DFT results

Task: estimate the r2SCAN+U result for BaMnO2 (I-42d, tetragonal).
Answer: net moment 0.00 μB/atom

Q: What does r2SCAN meta-GGA give for NbCr4Al8 (I4/mmm, tetragonal)?
A: The energy of formation is -0.15 eV/atom.

Task: estimate the r2SCAN+rVV10 result for a (11-26) slab of CuPt-ordered Ga2SbAs.
Answer: surface energy 0.77 J/m2

Task: estimate the r2SCAN meta-GGA result for BiGaO3 (P31, trigonal).
Answer: energy of formation -1.64 eV/atom